With r2SCAN, we obtain for Hf3Sn2C2 [R-3m] a shear modulus G of 89 GPa and a Young's modulus of elasticity of 220 GPa. Calculations on FrLi3Al8Sb4Te8 [I-4m2] with r2SCAN+D4 yield a shear modulus G of 19 GPa and a Young's modulus of elasticity of 49 GPa. Calculations on Pd20Sn13 [C2] with r2SCAN yield a shear modulus G of 39 GPa and a Young's modulus of elasticity of 107 GPa. Calculations on Ti3VO6 [Pc] with r2SCAN yield a shear modulus G of 85 GPa and a Young's modulus of elasticity of 227 GPa. Calculations on Y4Se5 [I4/m] with r2SCAN yield a shear modulus G of 40 GPa and a Young's modulus of elasticity of 100 GPa. Calculations on Zr2Co3Ga [P6_3/mmc] with PBEsol yield a shear modulus G of 72 GPa and a Young's modulus of elasticity of 191 GPa. With r2SCAN, we obtain for dititanium carbide (Ti2C) [P-3m1] a shear modulus G of 54 GPa and a Young's modulus of elasticity of 143 GPa. With r2SCAN+rVV10, we obtain for NaTl2SbTe3 [P2_13] a shear modulus G of 9 GPa and a Young's modulus of elasticity of 23 GPa.